Formula	Symmetry	Case	Theory	Result
tetragonal GeO₂ (germanium dioxide)	P4₃2₁2	(100)-oriented surface, t_film = 5.0 Å	vdW-DF-cx	conduction band minimum below the vacuum level 5.21 eV
t-barium tetrafluorostannate	-	freestanding sheet, 1-layer-thick film	PBE+D3(BJ)	hole effective mass m_h* harmonically averaged over directions 1.770 m₀